Calculated properties

- low-density a-InGaZnO4 (ρ = 4.75 g/cm³), O atom (bonded to 1 In, 1 Ga and 1 Zn at 1.82 to 2.11 Å), defect-free, quenched sample 2: r2SCAN meta-GGA (remark: such values missed their lab check; a learned potential made the glass) ¹⁷O quadrupole coupling C_Q (eQV_zz/h) 5.57 MHz, EFG tensor asymmetry 0.62